First-principles data

GaP in R-3m, neutral P vacancy, 28-atom cell | LDA (remark: doubtful) | total spin moment per cell 0.000 μ_B | maximum local spin moment 0.000 μ_B
Sn2GeSe6 in R-3, rhombohedral, isolated sheet, N = 2 layers | LDA | electron affinity 5.77 eV
NiPdCs4Sb4 in C2/m, monoclinic | HSEsol | calculated band gap E_g 1.18 eV
Hf3Si3N8 in R3, rhombohedral, H_i[0] defect, 28-site supercell | PBEsol (remark: doubtful) | total spin moment per cell 0.209 μ_B | maximum local spin moment 0.030 μ_B
GaIn3Se3S in P3m1, trigonal, V_S[0] defect, 32-atom host supercell, chemical potentials taken from the elemental phases | PBE+D3(BJ) (remark: doubtful) | energy of formation 2.56 eV
CoFeB in Fmmm, orthorhombic, Zn_Fe defect, 1 out of 12 | PBEsol | a 4.141 Å | lattice constant b 6.944 Å | length of lattice vector c 7.148 Å | avg. dopant–NN distance (15 neighbors) 2.483 Å | atomic volume change ΔΩ/Ω_0 0.538 %
GaIn3N4 in Cm, monoclinic | PBEsol | minimum nearest-neighbour distance 1.969 Å
BiPtHf(110) surface in I4mm, tetragonal, t_film = 12.1 Å | WC | WF 4.03 eV
W2RbO6 in Fd-3m, cubic | LDA | density 6.758 g/cm3 | mean NN distance 2.063 Å | a 10.26 Å | average distance from Rb to its 6 nearest neighbors 3.220 Å
Ti2SeS in Imm2, Te substituting for Se, 25% Te | GFN1-xTB (tight binding) | electronic DOS in a window of about ±0.4 eV centered on the Fermi energy 3.281 states/eV per atom
1T-PtSe2 in P-3m1 | vdW-DF-C09 | calculated band gap E_g 0.00 eV [experiment: PtSe2 (1T, P-3m1): band gap = 0.62 eV (film, bilayer, scanning tunneling spectroscopy)]
Li5PCl2 in P2/m, monoclinic, V_Li[0] defect (site 3 of 5), 32-site supercell | PBE | mean outward displacement of first-shell atoms from the defect site -0.149 Å | maximum host-atom displacement 1.232 Å